Relaxed structures from a DFT study of these cases:
- S on C's site with added H near the interface of SiO2 on 4H-SiC(11-20)
- S on C's site near the interface of SiO2 on 4H-SiC(11-20)

They can include metastable forms and reference structures, such as a clean host or a free molecule. Learned potentials proposed many of the starting structures, and made any amorphous part.

A periodic cell (C79H4O57SSi106, charge +2), relaxed in r2SCAN:
247
Lattice="10.6618 0 0 0 10.0772 0 0.455 0.5969 26.1351" pbc="T T T"
C 8.104 2.136 0.509
Si 2.807 0.185 0.604
C 2.827 2.104 0.573
C 4.554 7.104 0.644
C 6.421 9.544 0.621
Si 8.121 0.238 0.704
Si 6.332 2.752 0.749
Si 4.574 5.213 0.693
C 10.052 7.248 0.736
Si 6.346 7.649 0.654
C 1.09 9.542 0.747
Si 1.024 2.664 0.758
C 0.939 4.559 0.764
C 6.341 4.623 0.797
Si 9.926 5.38 0.762
Si 1.177 7.698 0.876
Si 9.025 2.759 2.114
Si 0.13 0.204 2.207
Si 5.452 0.18 2.151
C 5.466 2.068 2.246
Si 3.703 2.699 2.164
C 3.69 4.582 2.224
C 7.274 7.136 2.217
Si 3.723 7.742 2.231
Si 9.049 7.801 2.22
C 3.68 9.646 2.182
C 9.02 9.687 2.22
C 0.124 2.087 2.255
C 9.031 4.65 2.252
Si 1.918 5.193 2.267
Si 7.253 5.253 2.286
C 1.988 7.063 2.363
Si 2.806 0.2 3.724
Si 8.133 0.228 3.74
C 2.8 2.092 3.729
C 8.14 2.121 3.709
Si 6.384 7.765 3.75
C 6.364 9.648 3.719
Si 1.019 2.714 3.775
Si 6.358 2.715 3.76
C 1.023 4.595 3.805
C 6.355 4.604 3.801
Si 4.584 5.232 3.759
Si 9.916 5.245 3.783
C 4.617 7.131 3.766
C 9.92 7.146 3.776
Si 1.04 7.753 3.804
C 1.034 9.642 3.752
Si 0.14 0.204 5.284
Si 5.472 0.202 5.263
C 0.136 2.094 5.316
C 5.471 2.095 5.303
Si 3.694 2.719 5.268
Si 9.025 2.729 5.268
C 3.694 4.609 5.308
C 9.025 4.615 5.319
Si 1.92 5.239 5.316
Si 7.25 5.243 5.313
C 1.927 7.134 5.339
C 7.258 7.139 5.307
Si 3.703 7.76 5.286
Si 9.029 7.769 5.297
C 3.697 9.647 5.276
C 9.022 9.66 5.29
Si 2.807 0.207 6.801
Si 8.138 0.211 6.817
C 2.806 2.101 6.824
C 8.136 2.104 6.827
Si 1.027 2.724 6.839
Si 6.361 2.724 6.827
Si 4.587 5.242 6.833
Si 9.917 5.247 6.839
C 4.591 7.137 6.838
C 9.917 7.143 6.848
Si 1.031 7.766 6.844
Si 6.365 7.767 6.827
C 1.031 9.654 6.836
C 6.363 9.653 6.823
C 1.03 4.612 6.862
C 6.36 4.613 6.858
Si 5.476 0.21 8.349
Si 3.694 2.73 8.349
Si 3.693 7.768 8.344
Si 10.801 0.213 8.361
C 5.472 2.104 8.38
C 10.8 2.105 8.396
Si 9.026 2.728 8.36
C 3.699 4.618 8.391
C 9.027 4.616 8.385
Si 1.919 5.245 8.382
Si 7.254 5.248 8.373
C 1.92 7.142 8.394
C 7.249 7.143 8.389
Si 9.024 7.771 8.366
C 3.7 9.654 8.352
C 9.026 9.657 8.37
Si 2.798 0.229 9.854
C 2.799 2.112 9.893
C 8.139 2.106 9.919
Si 1.021 2.731 9.928
Si 6.366 2.725 9.901
C 1.034 4.617 9.936
C 6.368 4.62 9.933
Si 4.593 5.237 9.916
Si 9.919 5.247 9.903
C 4.597 7.135 9.917
C 9.907 7.142 9.917
Si 1.012 7.772 9.901
Si 6.372 7.779 9.91
C 1.03 9.662 9.911
C 6.372 9.658 9.91
Si 8.152 10.289 9.899
Si 3.597 7.837 11.288
Si 3.681 2.695 11.424
Si 9.033 2.731 11.444
Si 7.267 5.261 11.439
C 3.698 9.675 11.388
C 9.047 9.659 11.447
Si 5.485 10.291 11.424
C 5.467 2.103 11.454
C 10.799 2.114 11.508
C 3.702 4.602 11.476
C 9.039 4.622 11.457
Si 1.922 5.24 11.463
C 1.904 7.138 11.45
C 7.255 7.158 11.483
Si 9.066 7.778 11.456
Si 10.82 10.293 11.453
C 2.768 2.04 12.926
C 8.125 2.093 12.994
Si 6.373 2.735 12.961
C 1.099 4.637 13.043
C 6.374 4.626 13.012
Si 9.973 5.253 12.963
C 9.955 7.136 13
Si 1.081 7.775 13.034
Si 6.52 7.863 13.039
C 1.031 9.643 12.989
C 6.416 9.704 12.998
Si 2.799 10.223 12.951
Si 8.194 10.28 12.989
Si 1.04 2.738 13.06
Si 4.554 5.051 13.058
S 4.386 7.294 13.284
C 3.92 9.556 14.24
Si 3.582 2.589 14.449
Si 7.376 5.286 14.406
Si 5.517 0.353 14.477
C 5.41 2.197 14.484
Si 9.024 2.723 14.461
C 9.073 4.603 14.494
C 7.338 7.147 14.538
C 9.06 9.577 14.505
Si 10.797 10.219 14.535
C 10.771 2.039 14.602
C 3.705 4.493 14.634
Si 1.985 5.349 14.598
C 1.952 7.191 14.58
Si 9.097 7.723 14.553
H 8.563 9.956 15.41
H 3.002 2.02 15.689
O 5.726 2.89 15.728
O 0.985 4.994 15.828
O 0.773 9.49 15.843
O 6.384 5.267 15.887
O 9.742 6.913 15.861
Si 4.357 8.874 15.899
O 8.496 2.324 15.973
O 0.38 2.422 16.012
Si 4.952 4.316 16.015
Si 10.057 5.3 15.952
O 5.749 9.783 15.998
O 4.923 7.355 16.13
Si 6.49 6.986 16.173
Si 1.724 8.209 16.172
O 3.055 8.996 16.789
Si 9.724 2.774 16.978
O 9.612 4.403 17.231
O 4.375 4.586 17.458
O 1.282 7.314 17.451
O 7.224 7.195 17.562
O 9.719 2.024 18.364
O 5.651 8.672 18.939
Si 1.491 7.642 19.04
Si 7.118 7.988 19.015
Si 4.51 4.251 19.055
O 8.424 8.937 19.07
O 3.935 2.787 19.3
O 3.045 7.993 19.286
O 6.082 4.325 19.39
O 0.437 8.823 19.362
O 3.834 10.378 19.58
Si 4.286 8.867 19.812
Si 9.323 2.097 19.94
O 3.678 5.341 19.867
O 1.249 6.355 19.994
O 7.772 2.471 20.102
Si 9.696 9.19 20.072
Si 3.308 1.644 20.245
O 1.704 1.828 20.27
O 7.184 7.052 20.301
O 9.637 0.647 20.527
O 10.214 3.165 20.746
Si 6.863 3.67 20.664
Si 2.422 5.624 20.86
Si 1.022 2.852 21.333
O 4.588 8.506 21.35
O 1.844 4.239 21.419
O 7.731 4.807 21.39
O 9.611 8.345 21.425
O 5.77 3.181 21.716
Si 7.162 6.274 21.724
O 3.711 1.693 21.802
O 2.996 6.524 22.079
O 5.634 6.264 22.262
Si 4.388 7.294 22.412
Si 4.979 2.161 22.67
O 1.009 2.21 22.826
O 8.098 6.928 22.863
Si 8.946 8.308 22.889
O 5.888 0.889 22.995
O 7.949 9.534 23.178
Si 7.179 0.655 23.938
O 8.062 2.022 23.915
O 4.397 7.918 23.893
O 4.524 2.899 24.018
O 10.041 3.755 24.023
O 10.14 8.28 23.98
Si 0.852 3.106 24.166
O 2.213 4.008 24.328
O 7.593 4.565 24.428
Si 8.641 3.302 24.726
Si 3.636 3.678 25.104
Si 3.961 8.376 25.368
Si 10.308 9.003 25.407
O 6.464 10.498 25.4
O 4.317 5.109 25.511
Si 7.779 5.813 25.483
O 7.463 7.442 25.47
O 0.975 9.978 25.521
O 3.871 10.015 25.466
O 9.151 10.135 25.521
O 0.747 2.463 25.652
H 6.009 2.906 25.728
O 9.39 5.667 25.657
O 2.476 7.763 25.699
H 1.921 5.549 26.026

A periodic cell (C79H4O57SSi106, charge +2), relaxed in HSE06:
247
Lattice="10.6618 0 0 0 10.0772 0 0.455 0.5969 26.1351" pbc="T T T"
C 8.111 2.122 0.536
Si 2.812 0.164 0.622
C 2.837 2.083 0.59
C 6.426 9.529 0.627
Si 8.128 0.221 0.724
Si 4.583 5.196 0.715
C 4.564 7.085 0.654
C 10.066 7.229 0.75
Si 6.356 7.63 0.665
Si 1.036 2.645 0.773
Si 6.341 2.737 0.771
C 0.949 4.54 0.784
C 6.348 4.606 0.826
Si 9.937 5.362 0.786
C 1.093 9.522 0.753
Si 1.19 7.679 0.89
Si 9.035 2.739 2.131
Si 0.141 0.182 2.218
Si 5.464 0.158 2.162
Si 3.713 2.677 2.177
C 3.7 4.56 2.241
C 7.288 7.118 2.226
Si 3.736 7.722 2.238
Si 9.063 7.782 2.231
C 3.69 9.625 2.195
C 9.031 9.668 2.236
C 5.475 2.045 2.263
C 0.133 2.066 2.269
C 9.043 4.629 2.272
Si 1.929 5.172 2.283
Si 7.267 5.235 2.305
C 2.003 7.041 2.375
Si 2.817 0.179 3.733
C 2.81 2.07 3.739
C 8.15 2.099 3.722
C 6.376 9.626 3.727
Si 8.145 0.207 3.751
Si 1.03 2.691 3.786
Si 6.37 2.693 3.772
C 1.035 4.572 3.819
C 6.367 4.582 3.815
Si 4.598 5.21 3.768
Si 9.931 5.224 3.796
C 4.633 7.109 3.768
C 9.936 7.124 3.783
Si 1.054 7.731 3.812
Si 6.399 7.743 3.754
C 1.047 9.62 3.762
Si 0.153 0.181 5.291
Si 5.486 0.18 5.266
C 0.148 2.07 5.326
C 5.483 2.071 5.314
Si 3.706 2.696 5.273
Si 9.038 2.706 5.276
C 3.708 4.585 5.314
C 9.04 4.592 5.329
Si 1.936 5.216 5.323
Si 7.266 5.22 5.321
C 1.946 7.11 5.345
C 7.277 7.115 5.307
Si 3.72 7.736 5.283
Si 9.046 7.746 5.3
C 3.712 9.624 5.283
C 9.036 9.636 5.296
Si 2.82 0.185 6.802
Si 8.152 0.188 6.818
C 2.818 2.076 6.826
C 8.149 2.08 6.833
Si 1.041 2.701 6.844
Si 6.375 2.701 6.834
Si 4.605 5.218 6.832
Si 9.935 5.223 6.843
C 4.613 7.111 6.825
C 9.939 7.118 6.846
Si 1.05 7.742 6.848
Si 6.385 7.742 6.821
C 1.046 9.63 6.842
C 6.378 9.629 6.822
C 1.047 4.588 6.868
C 6.377 4.589 6.863
Si 3.71 2.705 8.345
Si 3.718 7.739 8.323
Si 5.493 10.264 8.344
C 0.151 2.081 8.401
C 5.486 2.079 8.389
Si 9.039 2.705 8.363
C 3.716 4.591 8.387
C 9.046 4.592 8.387
Si 1.94 5.22 8.384
Si 7.274 5.222 8.374
C 1.947 7.118 8.396
C 7.275 7.117 8.374
Si 9.048 7.745 8.358
C 3.717 9.627 8.354
C 9.043 9.632 8.367
Si 0.152 10.267 8.363
Si 2.804 10.286 9.844
C 2.812 2.084 9.885
C 8.152 2.081 9.92
Si 1.035 2.708 9.93
Si 6.38 2.703 9.912
C 1.055 4.594 9.938
C 6.388 4.595 9.932
Si 4.616 5.209 9.905
Si 9.94 5.22 9.902
C 4.624 7.109 9.876
C 9.945 7.115 9.9
Si 1.038 7.746 9.9
Si 6.403 7.75 9.888
C 1.044 9.638 9.918
C 6.387 9.632 9.896
Si 8.166 10.266 9.888
Si 3.616 7.806 11.228
Si 3.697 2.675 11.406
Si 9.043 2.709 11.443
Si 7.289 5.213 11.449
C 7.322 7.117 11.432
Si 9.112 7.747 11.432
C 3.719 9.642 11.388
C 9.057 9.633 11.432
Si 5.5 10.274 11.404
C 5.48 2.079 11.475
C 10.811 2.092 11.511
C 3.72 4.57 11.459
C 9.064 4.595 11.452
Si 1.943 5.214 11.464
C 1.934 7.118 11.462
Si 10.826 10.273 11.456
C 2.773 2.043 12.904
C 6.397 9.664 12.943
Si 2.773 10.267 12.896
C 8.138 2.07 12.99
Si 6.385 2.684 13.018
C 1.113 4.631 13.043
C 6.408 4.579 13.021
Si 4.595 4.937 13.045
Si 9.978 5.237 12.964
C 9.997 7.122 12.984
Si 6.631 7.83 12.966
C 1.046 9.624 13.013
Si 8.187 10.268 12.959
Si 1.041 2.734 13.062
S 4.577 7.15 13.059
Si 1.114 7.749 13.053
C 3.927 9.552 14.195
C 9.043 9.562 14.447
Si 3.593 2.538 14.457
Si 9.024 2.741 14.453
C 9.066 4.621 14.478
Si 7.32 5.295 14.511
C 7.334 7.165 14.52
Si 9.097 7.705 14.512
Si 10.752 10.229 14.526
Si 5.601 10.266 14.546
C 10.769 2.046 14.606
C 5.406 2.06 14.565
C 3.73 4.437 14.624
Si 2.006 5.311 14.605
C 2.013 7.198 14.653
Si 3.588 8.041 15.191
H 8.557 9.943 15.353
H 2.928 1.935 15.634
O 0.984 4.987 15.817
O 9.795 6.927 15.814
O 4.873 7.274 15.829
O 6.262 9.479 15.806
O 5.531 2.683 15.854
O 6.437 5.02 15.851
Si 10.054 5.295 15.926
O 0.567 9.497 15.902
O 8.494 2.334 15.959
O 0.367 2.424 15.994
Si 5.015 4.26 16.031
Si 6.404 7.836 16.014
Si 1.426 8.171 16.235
O 2.93 8.843 16.449
Si 9.717 2.79 16.966
O 9.616 4.416 17.212
O 4.335 4.574 17.428
O 7.087 7.506 17.425
O 1.107 7.342 17.565
O 9.723 2.062 18.361
Si 4.442 4.299 19.029
Si 7.1 8.116 18.96
O 5.658 8.842 19.038
Si 1.462 7.739 19.113
O 8.445 9.014 19.057
O 3.042 8.049 19.182
O 3.915 2.827 19.316
O 5.995 4.408 19.418
O 0.463 8.966 19.424
O 3.707 10.429 19.572
O 3.555 5.367 19.818
Si 4.233 8.948 19.8
Si 9.284 2.174 19.923
O 7.736 2.566 20.021
O 1.215 6.497 20.11
Si 9.685 9.288 20.087
O 7.211 7.086 20.177
Si 3.264 1.706 20.259
O 1.669 1.921 20.292
O 9.57 0.737 20.548
Si 6.821 3.732 20.64
O 10.165 3.232 20.75
Si 2.38 5.674 20.891
O 7.703 4.868 21.345
Si 0.967 2.921 21.351
O 9.617 8.44 21.436
O 4.449 8.584 21.354
O 1.764 4.315 21.46
Si 7.164 6.354 21.623
O 5.797 3.195 21.734
O 3.712 1.733 21.804
O 3.011 6.521 22.112
O 5.638 6.377 22.158
Si 4.372 7.35 22.397
Si 4.984 2.183 22.672
O 0.981 2.25 22.829
O 8.089 6.979 22.785
Si 8.942 8.344 22.887
O 5.884 0.911 23.021
O 7.943 9.553 23.212
O 4.409 7.921 23.9
Si 7.171 0.671 23.963
O 8.068 2.023 23.955
O 4.529 2.91 24.027
O 10.125 8.277 23.991
O 10.043 3.761 24.072
Si 0.853 3.111 24.19
O 2.216 4.001 24.363
O 7.6 4.559 24.46
Si 8.646 3.3 24.762
Si 3.643 3.667 25.123
Si 3.969 8.361 25.377
Si 10.314 8.987 25.421
O 6.475 10.501 25.43
O 4.324 5.092 25.541
Si 7.786 5.795 25.517
O 7.467 7.417 25.485
O 0.982 9.955 25.548
O 3.88 9.995 25.49
O 9.164 10.12 25.549
O 0.759 2.448 25.667
H 6.016 2.901 25.746
O 9.392 5.65 25.694
O 2.488 7.747 25.713
H 1.928 5.532 26.046

A periodic cell (C79H4O57SSi106, charge +1, net moment 1 μB), relaxed in HSE06:
247
Lattice="10.6618 0 0 0 10.0772 0 0.455 0.5969 26.1351" pbc="T T T"
C 8.112 2.12 0.535
Si 2.814 0.16 0.62
C 2.839 2.081 0.587
C 6.427 9.528 0.632
Si 8.13 0.22 0.727
Si 4.585 5.193 0.714
C 4.565 7.083 0.651
C 10.068 7.227 0.748
Si 6.358 7.628 0.667
C 1.093 9.519 0.75
Si 1.038 2.643 0.773
Si 6.342 2.736 0.773
C 0.952 4.538 0.783
C 6.351 4.606 0.826
Si 9.939 5.359 0.788
Si 1.191 7.676 0.89
Si 9.038 2.737 2.134
Si 0.145 0.18 2.219
Si 5.467 0.155 2.166
Si 3.715 2.674 2.178
C 3.704 4.559 2.239
C 7.292 7.116 2.224
Si 3.739 7.72 2.238
Si 9.067 7.78 2.232
C 3.693 9.623 2.191
C 9.035 9.666 2.235
C 5.478 2.044 2.261
C 0.137 2.064 2.268
C 9.046 4.628 2.271
Si 1.932 5.17 2.284
Si 7.27 5.234 2.307
C 2.006 7.039 2.372
Si 2.822 0.177 3.734
C 2.814 2.068 3.736
C 8.154 2.098 3.72
C 6.381 9.625 3.725
Si 8.15 0.206 3.754
Si 1.034 2.69 3.788
Si 6.373 2.692 3.775
C 1.04 4.571 3.817
C 6.372 4.581 3.813
Si 4.602 5.209 3.769
Si 9.935 5.223 3.798
C 4.637 7.108 3.764
C 9.941 7.123 3.78
Si 1.059 7.73 3.814
Si 6.403 7.742 3.757
C 1.051 9.619 3.759
Si 0.159 0.18 5.294
Si 5.491 0.179 5.27
C 0.153 2.07 5.323
C 5.488 2.071 5.311
Si 3.711 2.695 5.275
Si 9.043 2.705 5.279
C 3.714 4.585 5.31
C 9.046 4.591 5.326
Si 1.941 5.215 5.326
Si 7.271 5.219 5.323
C 1.951 7.11 5.341
C 7.283 7.115 5.303
Si 3.726 7.736 5.285
Si 9.052 7.746 5.302
C 3.717 9.624 5.276
C 9.042 9.636 5.293
Si 2.829 0.183 6.805
Si 8.159 0.187 6.821
C 2.825 2.076 6.822
C 8.156 2.08 6.83
Si 1.048 2.7 6.848
Si 6.381 2.7 6.838
Si 4.612 5.218 6.834
Si 9.942 5.222 6.845
C 4.619 7.112 6.82
C 9.946 7.118 6.842
Si 6.392 7.742 6.823
C 1.053 9.63 6.838
C 6.385 9.629 6.817
C 1.054 4.588 6.865
C 6.384 4.589 6.859
Si 1.058 7.742 6.851
Si 3.717 2.704 8.348
Si 3.727 7.742 8.328
C 3.723 9.629 8.343
Si 5.499 10.263 8.348
C 0.159 2.081 8.397
C 5.494 2.08 8.384
Si 9.047 2.704 8.366
C 3.725 4.592 8.381
C 9.054 4.592 8.382
Si 1.948 5.221 8.386
Si 7.281 5.223 8.377
C 1.954 7.118 8.391
C 7.282 7.117 8.368
Si 9.056 7.745 8.361
C 9.051 9.633 8.362
Si 0.162 10.265 8.368
C 2.822 2.082 9.878
C 8.161 2.082 9.915
Si 1.047 2.706 9.934
Si 6.386 2.703 9.917
C 1.065 4.594 9.933
C 6.397 4.596 9.927
Si 4.622 5.213 9.907
Si 9.951 5.221 9.903
C 4.629 7.112 9.872
C 9.955 7.115 9.894
Si 1.05 7.748 9.906
Si 6.408 7.752 9.89
C 1.056 9.638 9.912
C 6.394 9.634 9.891
Si 2.822 10.279 9.851
Si 8.174 10.265 9.892
Si 3.634 7.812 11.246
Si 3.704 2.674 11.408
Si 9.055 2.709 11.444
C 3.729 4.566 11.449
C 9.074 4.596 11.445
Si 7.299 5.22 11.449
C 7.33 7.121 11.426
Si 9.119 7.752 11.429
C 3.718 9.649 11.382
C 9.075 9.637 11.422
Si 5.503 10.271 11.412
C 5.49 2.081 11.468
C 10.823 2.094 11.506
Si 1.956 5.218 11.465
C 1.944 7.12 11.459
Si 10.844 10.271 11.46
C 2.782 2.045 12.896
C 6.418 9.674 12.938
Si 2.815 10.252 12.933
C 8.152 2.069 12.982
Si 6.397 2.688 13.017
C 1.123 4.635 13.04
C 6.424 4.58 13.011
Si 4.612 4.957 13.03
Si 9.991 5.24 12.959
C 10.005 7.123 12.973
Si 6.62 7.84 12.96
C 1.061 9.629 13.007
Si 8.192 10.262 12.95
Si 1.062 2.733 13.061
S 4.577 7.138 13.067
Si 1.125 7.757 13.06
C 3.88 9.629 14.287
Si 3.613 2.541 14.444
Si 9.037 2.736 14.445
C 9.059 9.564 14.437
C 5.425 2.07 14.547
C 9.075 4.619 14.472
Si 7.326 5.304 14.503
C 7.34 7.172 14.508
Si 9.099 7.71 14.495
Si 10.773 10.215 14.528
Si 5.562 10.265 14.523
C 10.782 2.039 14.606
C 3.746 4.448 14.607
Si 2.029 5.328 14.6
C 2.01 7.212 14.665
Si 3.558 8.133 15.261
H 8.559 9.941 15.336
H 2.937 1.989 15.636
O 5.549 2.696 15.846
O 0.998 4.984 15.806
O 6.441 5.039 15.846
O 9.802 6.927 15.798
O 4.87 7.325 15.827
O 6.292 9.505 15.782
Si 10.068 5.296 15.911
O 0.577 9.473 15.905
O 8.505 2.338 15.957
O 0.38 2.42 15.997
Si 5.022 4.266 16.008
Si 6.401 7.868 15.989
Si 1.379 8.107 16.27
O 2.868 8.698 16.62
Si 9.729 2.796 16.955
O 9.632 4.421 17.206
O 4.338 4.569 17.415
O 7.083 7.529 17.411
O 0.985 7.291 17.606
O 9.731 2.076 18.36
Si 7.067 8.12 18.942
Si 4.42 4.293 19.008
O 5.604 8.805 19.035
Si 1.394 7.711 19.128
O 8.393 9.046 19.075
O 2.975 8.011 19.247
O 3.924 2.808 19.305
O 5.964 4.428 19.433
O 0.422 8.963 19.442
O 3.663 10.408 19.562
O 3.501 5.337 19.798
Si 4.183 8.924 19.798
Si 9.276 2.189 19.912
O 7.728 2.588 20.001
O 1.156 6.476 20.145
Si 9.645 9.303 20.089
Si 3.254 1.697 20.243
O 7.203 7.089 20.164
O 1.661 1.932 20.289
O 9.548 0.753 20.552
Si 6.807 3.742 20.633
O 10.155 3.236 20.76
Si 2.35 5.667 20.89
O 7.691 4.873 21.343
Si 0.957 2.919 21.356
O 9.584 8.457 21.441
O 4.427 8.593 21.359
O 1.753 4.31 21.49
Si 7.152 6.361 21.608
O 5.801 3.186 21.737
O 3.712 1.724 21.788
O 5.626 6.381 22.144
O 3.003 6.513 22.103
Si 4.357 7.35 22.389
Si 4.976 2.179 22.663
O 0.976 2.238 22.833
O 8.07 6.98 22.783
Si 8.923 8.344 22.892
O 5.872 0.908 23.028
O 7.925 9.55 23.231
O 4.401 7.911 23.898
Si 7.158 0.674 23.97
O 8.059 2.023 23.956
O 4.518 2.907 24.018
O 10.112 8.274 23.992
O 10.042 3.755 24.072
Si 0.852 3.105 24.19
O 2.213 3.998 24.364
O 7.603 4.559 24.46
Si 8.644 3.297 24.764
Si 3.642 3.664 25.122
Si 3.969 8.356 25.375
Si 10.312 8.984 25.421
O 6.469 10.508 25.438
O 4.326 5.088 25.538
Si 7.789 5.794 25.519
O 7.471 7.415 25.485
O 0.982 9.951 25.543
O 3.877 9.991 25.485
O 9.165 10.12 25.55
O 0.76 2.444 25.668
H 6.018 2.907 25.744
O 9.396 5.649 25.692
O 2.487 7.744 25.712
H 1.93 5.53 26.045

A periodic cell (C79H4O57SSi106), relaxed in HSE06:
247
Lattice="10.6618 0 0 0 10.0772 0 0.455 0.5969 26.1351" pbc="T T T"
C 8.112 2.118 0.535
Si 2.815 0.156 0.62
C 2.84 2.078 0.585
C 4.566 7.08 0.648
C 6.428 9.527 0.635
Si 8.13 0.217 0.73
Si 4.585 5.19 0.714
C 10.068 7.225 0.747
Si 6.359 7.627 0.668
C 1.093 9.517 0.748
Si 1.039 2.64 0.774
Si 6.343 2.735 0.774
C 0.953 4.536 0.782
C 6.352 4.604 0.825
Si 9.94 5.357 0.789
Si 1.191 7.674 0.891
Si 9.039 2.735 2.137
Si 0.146 0.178 2.22
Si 5.469 0.153 2.17
Si 3.716 2.672 2.179
C 3.705 4.557 2.236
C 7.293 7.115 2.222
Si 3.741 7.718 2.239
Si 9.069 7.778 2.235
C 3.694 9.621 2.188
C 9.037 9.665 2.235
C 5.479 2.042 2.26
C 0.138 2.062 2.266
C 9.047 4.626 2.27
Si 1.934 5.168 2.285
Si 7.271 5.232 2.309
C 2.007 7.037 2.37
Si 2.825 0.175 3.735
C 2.816 2.067 3.733
C 8.156 2.096 3.718
C 6.383 9.624 3.725
Si 8.152 0.204 3.757
Si 1.036 2.688 3.79
Si 6.375 2.69 3.777
C 1.042 4.57 3.815
C 6.374 4.58 3.811
Si 4.604 5.207 3.771
Si 9.937 5.221 3.8
C 4.64 7.106 3.761
C 9.943 7.122 3.778
Si 1.062 7.728 3.817
Si 6.406 7.74 3.759
C 1.053 9.617 3.756
Si 0.163 0.178 5.297
Si 5.494 0.178 5.274
C 0.156 2.068 5.321
C 5.491 2.07 5.309
Si 3.714 2.694 5.279
Si 9.046 2.703 5.283
C 3.717 4.584 5.307
C 9.049 4.59 5.324
Si 1.944 5.213 5.329
Si 7.274 5.218 5.326
C 1.954 7.109 5.338
C 7.286 7.113 5.3
Si 3.73 7.735 5.288
Si 9.056 7.744 5.305
C 3.719 9.623 5.272
C 9.045 9.635 5.291
Si 2.833 0.182 6.809
Si 8.163 0.185 6.826
C 2.829 2.076 6.818
C 8.159 2.079 6.827
Si 6.384 2.699 6.842
Si 4.615 5.217 6.837
Si 9.946 5.221 6.849
C 4.623 7.111 6.816
C 9.95 7.117 6.838
Si 6.395 7.741 6.827
C 1.057 9.629 6.834
C 6.388 9.628 6.814
Si 1.051 2.698 6.852
C 1.058 4.587 6.862
C 6.388 4.588 6.856
Si 1.063 7.741 6.856
Si 3.732 7.742 8.333
C 3.727 9.629 8.335
C 0.164 2.08 8.395
C 5.498 2.079 8.38
Si 3.721 2.702 8.354
Si 9.052 2.703 8.371
C 3.73 4.591 8.376
C 9.059 4.591 8.379
Si 1.954 5.22 8.39
Si 7.285 5.222 8.381
C 1.959 7.117 8.387
C 7.287 7.117 8.364
Si 9.061 7.745 8.365
C 9.056 9.632 8.359
Si 0.168 10.264 8.374
Si 5.503 10.261 8.353
C 2.827 2.079 9.874
C 8.166 2.081 9.912
Si 1.055 2.704 9.939
Si 6.39 2.7 9.923
C 1.071 4.593 9.929
C 6.402 4.595 9.922
Si 4.627 5.215 9.911
Si 9.958 5.221 9.905
C 4.633 7.113 9.868
C 9.96 7.115 9.889
Si 1.058 7.748 9.913
Si 6.411 7.752 9.894
C 1.063 9.637 9.906
C 6.399 9.634 9.887
Si 2.831 10.274 9.862
Si 8.179 10.264 9.898
Si 3.646 7.817 11.261
Si 3.708 2.669 11.416
Si 9.063 2.706 11.447
C 3.735 4.561 11.438
C 9.081 4.595 11.44
Si 7.306 5.223 11.45
C 7.335 7.123 11.421
Si 9.122 7.754 11.43
C 9.086 9.638 11.418
C 3.718 9.652 11.375
Si 5.503 10.264 11.422
C 5.497 2.079 11.463
C 10.831 2.094 11.503
Si 1.967 5.219 11.467
C 1.95 7.119 11.455
Si 10.858 10.268 11.469
C 2.788 2.043 12.889
C 6.427 9.678 12.937
C 8.162 2.066 12.978
Si 6.403 2.687 13.019
C 1.132 4.637 13.037
C 6.439 4.578 13.002
Si 4.626 4.964 13.018
Si 10.001 5.241 12.956
C 10.009 7.122 12.966
Si 6.608 7.848 12.957
C 1.073 9.627 13.002
Si 2.855 10.234 12.992
Si 8.191 10.257 12.952
Si 1.081 2.731 13.063
S 4.577 7.126 13.068
Si 1.135 7.762 13.066
Si 3.617 2.514 14.449
Si 9.047 2.73 14.44
C 9.074 9.565 14.433
C 3.828 9.711 14.37
C 5.438 2.078 14.534
C 9.082 4.615 14.466
Si 7.33 5.309 14.496
C 7.344 7.176 14.5
Si 9.101 7.713 14.485
Si 10.798 10.202 14.531
Si 5.493 10.26 14.518
C 10.793 2.032 14.606
C 3.759 4.452 14.588
Si 2.054 5.343 14.595
C 2.014 7.225 14.666
Si 3.546 8.241 15.29
H 8.563 9.937 15.328
H 2.916 2.092 15.67
O 5.568 2.705 15.84
O 1.011 4.984 15.796
O 6.442 5.051 15.841
O 9.805 6.923 15.787
O 4.861 7.373 15.816
O 6.314 9.525 15.759
Si 10.081 5.294 15.897
O 0.583 9.449 15.912
O 8.514 2.341 15.957
O 0.39 2.418 15.999
Si 5.024 4.268 15.982
Si 6.392 7.895 15.965
Si 1.362 8.063 16.279
O 2.836 8.591 16.72
Si 9.74 2.801 16.944
O 9.647 4.425 17.201
O 4.343 4.567 17.401
O 7.075 7.547 17.398
O 0.917 7.258 17.625
O 9.738 2.087 18.359
Si 7.046 8.124 18.923
Si 4.408 4.291 18.986
O 5.574 8.787 19.039
Si 1.355 7.693 19.127
O 8.36 9.067 19.084
O 3.932 2.8 19.298
O 2.935 7.988 19.3
O 5.944 4.442 19.445
O 0.398 8.959 19.448
O 3.635 10.397 19.56
O 3.47 5.318 19.782
Si 4.153 8.912 19.796
Si 9.274 2.199 19.901
O 7.725 2.602 19.989
Si 9.623 9.313 20.083
Si 3.25 1.696 20.231
O 1.12 6.463 20.159
O 7.2 7.093 20.15
O 1.658 1.942 20.287
O 9.537 0.764 20.55
Si 6.8 3.748 20.625
O 10.148 3.239 20.767
Si 2.334 5.665 20.881
O 7.685 4.879 21.339
Si 0.952 2.922 21.356
O 9.565 8.473 21.442
O 4.415 8.604 21.366
O 1.746 4.312 21.506
Si 7.145 6.368 21.592
O 5.812 3.181 21.742
O 3.712 1.725 21.777
O 5.62 6.387 22.133
O 2.999 6.509 22.092
Si 4.348 7.352 22.38
Si 4.972 2.178 22.657
O 0.974 2.234 22.833
O 8.059 6.981 22.777
Si 8.911 8.345 22.891
O 5.862 0.906 23.035
O 7.912 9.547 23.243
O 4.394 7.902 23.896
Si 7.149 0.676 23.974
O 8.054 2.022 23.957
O 4.512 2.907 24.012
O 10.102 8.273 23.991
O 10.04 3.751 24.073
Si 0.851 3.102 24.188
O 2.21 3.997 24.366
O 7.604 4.558 24.46
Si 8.642 3.294 24.765
Si 3.641 3.662 25.121
Si 3.968 8.351 25.373
Si 10.31 8.982 25.42
O 6.466 10.512 25.444
O 4.327 5.085 25.537
Si 7.79 5.793 25.519
O 7.471 7.414 25.485
O 0.981 9.948 25.54
O 3.875 9.986 25.482
O 9.165 10.12 25.552
O 0.761 2.442 25.666
H 6.019 2.91 25.742
O 9.397 5.648 25.691
O 2.485 7.741 25.711
H 1.931 5.528 26.044
